When an O atom (of a hydroxyl; neighbours Zn at 2.05 Å (which has 4 O), Zn at 2.09 Å (5 O), In at 2.28 Å (6 O); H at 0.971 Å; 0.97 Å from the defect) at interstitial H (charge +1; as a hydroxyl; nearest metals Zn at 2.3 Å, Zn at 2.3 Å, Zn at 2.5 Å, In at 2.6 Å and Ga at 2.9 Å) in amorphous InGaZnO4 is calculated with LAK with a full core hole on r2SCAN geometries (remark: such values missed their lab check; a learned potential made the glass), the O K-edge NEXAFS onset shift referenced to the same atom without the defect is 2.21 eV and the ΔE_centroid (O K-edge XAS, relative to the same atom without the defect) is 0.91 eV.